Calculations on BiSnCsI6 [#163] with PET-OMAD-S+D3(BJ) (machine-learned potential) (remark: doubtful: it relaxed to a cell whose proportions differ from the given one's by over 8%) yield an elastic constant C11 of 19.94 GPa, an elastic constant C12 of 16.15 GPa, an elastic constant C13 of 10.90 GPa, an elastic constant C33 of 18.61 GPa, an elastic constant C44 of 3.21 GPa and a highest zone-centre vibration of the computed cell of 150.8 cm⁻¹.

Calculations on SnZnNa2SSe3 [#8] with HSE yield a volume of 25.5 Å³ per atom.

Calculations on Na substituting for Pt in half-Heusler TiPtGe [F-43m] (1 in 8) with HSE yield a theoretical widest gap near the Fermi level of 0.660 eV, a net spin moment of the cell of 1 μB and a largest spin moment on one atom of 0.239 μB.

Calculations on Y5Cu4Al [P4/mmm] with PET-OMat-S (machine-learned potential) yield a volume of 21.4 Å³ per atom.

Calculations on a (110) slab of AlRu2Si [#123] (4.1 Å film) with HSE yield a density of states within about 0.2 eV of the Fermi level of 0.351 states/eV per atom.

With MS1, we obtain for a neutral Sb-on-Se antisite (6-fold site) in Sb2Se [P-3m1] (36-atom cell, Sb-rich) (remark: doubtful: it includes the strain energy of another functional's geometry) a defect formation energy of 0.31 eV.

With GGA-PBEsol, we obtain for a neutral vacancy on the Sn sublattice in SnRuU [#157] (27-atom cell) a density of states within about 0.4 eV of the Fermi level of 1.918 states/eV per atom, a spin polarisation near the Fermi level of 51.60 %, a net spin moment of the cell of 11.67 μB and a largest spin moment on one atom of 1.510 μB.

Calculations on the (110) surface of NbNi2Al [P4/mmm] (5.9 Å film) with HISS (remark: doubtful: it includes the strain energy of another functional's geometry) yield a surface energy of 2.23 J/m².

With GGA-PBEsol, we obtain for the (101) surface of U2Cu4As5 [I4/mmm] (3.9 Å film) a surface energy of 1.22 J/m².

With GGA-PBEsol, we obtain for a neutral Pt vacancy (site 3 of 4) in V2Pt9Ag [P4/mmm] (24-atom cell, from the pure elements) a defect formation energy of 1.89 eV.

Calculations on scrutinyite-type tin dioxide with GGA-PBEsol yield an energy of formation of -1.76 eV per atom. When SnO2 (rutile, P42/mnm) is measured, the formation enthalpy is -138.8 kcal/mol.

With HSE, we obtain for TiAg2MgS4 [#82] a theoretical band gap of 2.43 eV.